Formula	Symmetry	System	Functional	Theoretical minimum direct band gap [eV]
Y2MoO6	Aea2, #41	cell parameters taken from Bi2MoO6	hybrid DFT (HSE06)	4.190